SiO2(101) (α-cristobalite, 4.9 single silanols/nm²), band of the antisymmetric C-H stretch of CH3 bonded to C (4 modes per cell) at the reacting site after the step O-H* + Ru(EtCp)(dmpd) → O-Ru(dmpd)* + EtCpH (dmpd = 2,4-dimethylpentadienyl), 1.6 nm² cell; rev-vdW-DF2 (remark: the product may have lower forms); mean internuclear distance r of the bonds taking part in the stretch 1.102 angstrom
β-Si3N4(0001) with 6.0 NH2 and 6.0 NH per nm², band of the antisymmetric N-H stretch of NH2 bonded to Si (one mode per cell) at the reacting site after the step N-H* + HfBr4 → N-HfBr3* + HBr, 1.5 nm² cell; r2SCAN+rVV10 (remark: the product may have lower forms); mean internuclear distance r of the bonds taking part in the stretch 1.012 angstrom; Cartesian interatomic force constant along the bond 41.7 eV/Å²
otherwise H-covered Si(110), band of the Si-H stretch of SiH bonded to three Si (one mode per cell) beside the reacting site before the step SiH2Cl2(g) → SiHCl2* + H* (at two bonded surface atoms (bare Ge and bare Ge)), 1.3 nm² cell; rev-vdW-DF2; mean internuclear distance r of the bonds taking part in the stretch 1.509 angstrom
hydroxylated α-Al2O3(0001) surface with 15.3 bridging OH groups per nm², band of the symmetric C-H stretch of CH3 bonded to C (2 modes per cell) at the reacting site after the step Ru(dmbd)(CO)3 → Ru(dmbd)(CO)2* + CO (dmbd = 2,3-dimethylbutadiene), 1.4 nm² cell; GGA-PBEsol (remark: the product may have lower forms); mean internuclear distance r of the bonds taking part in the stretch 1.105 angstrom